compound  symmetry  system  method  remark  result
the aqueous cleavage of the Si-Br bond of SiH(SiH3)2-Br (a cluster model of silicon after a halogen's etch) by water  -  3 further explicit waters, in pure water, associative path  ωB97M-V/SMD//B3LYP-D4  this method missed its lab check; rough, as its top isn't a saddle  electronic part (gas phase) of the Gibbs activation barrier at 25 °C -17.9 kJ/mol; continuum solvation correction ΔΔG_solv to the free-energy barrier at 25 °C -1.0 kJ/mol; zero-point energy contribution to the Gibbs free energy of activation at 25 °C 1.9 kJ/mol; thermal enthalpy correction to ΔG‡ (excluding ZPE) at 25 °C 3.4 kJ/mol; contribution of the entropy of activation to ΔG‡ at 25 °C (−TΔS‡) 36.4 kJ/mol
e + RuFCl → F + RuCl+ + 2e (dissociative ionization, gas phase)  -  -  r²SCAN-D4//ωB97X-D3(BJ)  not checked against measurements  0 K thermochemical limit for the reaction 13.18 eV
vacancy-compensated 12.5 cation% Y-doped ZrO₂ in the polar Pca21 structure (3.12% of O sites vacant, dopants grouped on neighbouring cation sites)  -  fully relaxed Zr₂₈Y₄O₆₂ supercell, single-domain, x_1 along the long axis and x_3 along P, with P referenced to fluorite  LDA  not checked against measurements; the polar phase is strongly distorted  piezoelectric tensor element e33 -0.22 C/m2; piezoelectric tensor element e31 0.51 C/m2; piezoelectric tensor element e32 -0.67 C/m2; piezoelectric tensor element e15 0.28 C/m2; piezoelectric tensor element e24 0.95 C/m2
O replacing N in the TiN(001) / a-ZrO₂ / TiN(001) stack  -  4.2 Å into the electrode, measured from interface 1, bonded to 6×Ti, 8.6×10¹³/cm²  HSE06  one site in one model; far spins add noise; not checked against measurements  E^f at E_F of the metal electrode, vs. O₂ and N₂ molecules -1.66 eV
Si₂N₂O (disilicon dinitride oxide)  Cmc2₁  Sn-on-Si substitution, total spin moment of 1 μB in the -1 charge state and 0 μB in the -2 charge state  DD-r²SCAN  one charge is never the lowest (negative U); such values missed their lab check  vertical emission energy for radiative electron capture at charge state -1 0.61 eV; vertical excitation energy from the defect level to the CBM, initial charge state -2 4.86 eV; vertical PL energy, valence band hole captured by the defect at q = -2 3.18 eV; vertical optical transition energy for hole ionization at q = -1 7.44 eV
amorphous 5:1:6 indium-gallium-zinc oxide  -  In atom (bonded to 5 O at 2.05 to 2.44 Å), defect-free quenched configuration #2  LAK on r²SCAN geometries  such values missed their lab check, which had only other elements; a learned potential made the glass  ¹¹⁵In NQCC (C_Q) 255 MHz
non-crystalline Ga-Zn oxide of metal composition Ga:Zn = 5:1  -  O vacancy holding one H (charge 0; as H on metal; the missing O was bonded to 3 Ga; nearest metals Ga at 1.6 Å, Ga at 1.8 Å, Ga at 2.0 Å, Ga at 3.5 Å and Ga at 3.5 Å)  HSE06 on r²SCAN geometries  not checked against measurements; a learned potential made the glass; the structure isn't a minimum in HSE06; this form is never the stable one in HSE06  standard deviation of the full EPR spectrum due to In, Ga and H hyperfine splittings 62.6 mT; standard deviation of the full EPR spectrum due to In, Ga and H hyperfine splittings excluding the largest-contributing nucleus 19.3 mT; spin participation number divided by the number of atoms in the cell (N ≈ 170) 0.040
ZnInGaO₄ (indium gallium zinc oxide)  R3m  Mg-on-Ga substitution  HSE06  a lower state may be missing; a charge may not be stable; not checked against measurements  zero-phonon line (ZPL) for electron capture at q = 0 2.47 eV; relaxation energy E_rel (electron capture, initial charge 0) 1.44 eV; ⟨ħω⟩ (e⁻ capture, initial q = 0) 42 meV; lower bound to the Huang-Rhys S factor for electron capture at a centre in charge state 0 34.2; configuration-coordinate crossing-point barrier for electron capture by the 0 charge state 0.18 eV; luminescence band maximum for radiative capture of an electron by the defect with charge 0 1.03 eV